| crystal | space group | system | theory | remark | result |
|---|---|---|---|---|---|
| tetragonal strontium titanate | I4/mcm | Rh substitutional on Ti, spin state with total moment 1 μB for defect charge 0 and 0 μB for defect charge -1 | r²SCAN | depends on the cell's size; may include a distortion of the host itself; this method missed its lab check | E(0/−) - E_VBM 0.81 eV; E_CBM - E(0/−) 1.50 eV |
| bare hexagonal La2O3(0001) | - | C atom (bonded to O and Mo, and to O of the surface) of intact adsorbed Mo(CO)6, coverage 0.83 per nm² | HSE06 ΔSCF on r²SCAN+rVV10 geometries | its lab check passed, but had no case like this; a bond of the surface opens; a little less sure, as it converged slowly | C 1s core-level binding energy (CLBE, from the surface's pre-adsorption vacuum level, aligned to one measured peak) 291.58 eV |
| N on C's site near the interface of SiO2 on the polar faces of 4H-SiC | - | 3.9 Å into the 4H-SiC from interface 1, the Si face, (0001), of 4H-SiC against SiO2 | r²SCAN | one site in one model; shallow levels aren't counted | equilibrium defect charge for any Fermi-level position in the band gap of 4H-SiC 1 e |
| a Ga vacancy with added H near the interface of pseudomorphic Al0.25Ga0.75N on GaN(0001) | - | 4.2 Å into the Al0.25Ga0.75N from interface 1, the Ga face, (0001), of GaN against Al0.25Ga0.75N | HISS | one site in one model; a metastable level in HSE06; the defect moves or rebonds away from this site; the same calculation in HSE06 missed its lab check | defect transition level (+4/+3) above EV of GaN 0.91 eV; defect transition level (+3/+2) above EV of GaN 1.83 eV |